Compound	Space group	Case	Theory	Remark	Result
Ga2BAl3N6	P31m	-	PET-MAD-S 1.6 (machine-learned potential)	-	isotropic shear modulus μ (Hill approximation) 138.4 GPa; Young's modulus (Voigt–Reuss–Hill average) 339.5 GPa; highest zone-center phonon frequency of the computed cell 828.6 1/cm; energy relative to the composition-weighted average of GaAlN2 and BAlN2 in their P3m1 forms -32.96 meV atom⁻¹; ν (Hill average) 0.226; empirical Vickers hardness estimate 20.90 GPa
Hf3S4Se2	-	vanadium incorporated on the Hf sublattice (next to 5 S and 1 Se) in a sheet, substitution level 1/9	PBEsol	doubtful: the moment doesn't fit the electron count, so bands are partly filled on this k-mesh	net μ_spin per cell 1.5 Bohr magnetons; maximum local spin moment 1.149 Bohr magnetons
PbGe11	P3m1	Al incorporated on the Pb sublattice, substitution level 1/4	r2SCAN	-	electronic DOS in a window of about ±0.4 eV centered on the Fermi energy 0.068 states/eV per atom
ordered AlAs0.75Sb0.25	R3m	-	LDA	-	calculated largest energy gap near the Fermi level 0.472 eV; calculated occupied-unoccupied gap 0.472 eV
Nb6Si2CN3	Amm2	-	r2SCAN	-	electronic DOS in a window of about ±0.4 eV centered on the Fermi energy 0.455 states/eV per atom
Zr3Ti10Mo2N15	C2/m	far pair	r2SCAN	-	electronic DOS in a window of about ±0.4 eV centered on the Fermi energy 0.376 states/eV per atom; energy change ΔE on forming the pair from isolated defects -0.003 eV
Co2PBr	P-6m2	-	PBE	doubtful	electronic DOS in a window of about ±0.4 eV centered on the Fermi energy 0.648 states/eV per atom
Sn5PbC2Ge4	C2	-	PET-OMAD-S (machine-learned potential)	-	cell volume per atom 24 Å^3/atom
LiPd2Sn	Fm-3m	neutral Pd vacancy, 32-atom cell, from the pure elements	r2SCAN	-	E_f 0.8 eV
ReRu3	P63/mmc	(0001) surface, 4.3 Å film	RPBE	-	E_vac − E_F 4.5 eV
K2PtF6	P-3m1	O incorporated on the F sublattice, O doping level: 16.7%	PBEsol	-	net μ_spin per cell 1 Bohr magnetons; maximum local spin moment 0.380 Bohr magnetons
CrPS4	-	two-dimensional crystal	PBEsol	-	heat of formation -0.4 eV per atom
PbSnSeS	C2	-	LDA	-	mean separation ⟨d⟩ between sulfur and its 6 closest neighbors 2.928 Å; mean separation ⟨d⟩ between selenium and its 6 closest neighbors 2.969 Å
In6Se5S	Cm	-	PET-OMat-S+D3(BJ) (machine-learned potential)	without LO-TO splitting	highest phonon wavenumber at q = 0 (without LO–TO splitting) 263 1/cm
NbS2	R-3m	two-dimensional crystal, number of layers: 1	PBE+D3(BJ)	-	mean nearest-neighbor separation 2.472 Å; thickness excluding van der Waals radii 3.099 Å; unit-cell edge length a 3.336 Å
CuSn4	Ccce	(110) surface, 11.1 Å film	LDA	-	electronic DOS in a window of about ±0.2 eV centered on the Fermi energy 0.463 states/eV per atom
CaMg2Bi2	P-3m1	(0001) facet, 7.6 Å thin film	PW91	-	electron affinity (EA) 3.0 eV
Ba2PtH6	Cmce	(110) facet, 8.2 Å thin film	r2SCAN	-	ionization potential 3.8 eV
Co3NiCu2	C2/m	-	LDA	-	heat of formation 0.1 eV per atom
ordered Cd0.6Zn0.2Hg0.2Se0.2Te0.8	C222	-	r2SCAN+D4	doubtful: it includes the strain energy of another functional's geometry	heat of formation -0.5 eV per atom
Ti2NbRu4Al	R-3m	Pb substituting for Al, 1 in 4	AM05	doubtful: it includes the strain energy of another functional's geometry	ΔE_sub 2.7 eV
Mn3Sn	P63/mmc	(0001) facet, 8.5 Å thin film	PBEsol	-	mean nearest-neighbor separation 2.515 Å; z_max − z_min of the slab's atomic positions 6.923 Å; separation of the closest pair of atoms 2.422 Å
MnP-type PtGe	-	(100) facet, 8.7 Å thin film	PBE	-	electronic DOS in a window of about ±0.2 eV centered on the Fermi energy 0.453 states/eV per atom
ordered AsSbSe0.5STe1.5	P-1	-	PBE+D3(BJ)	-	heat of formation -0.1 eV per atom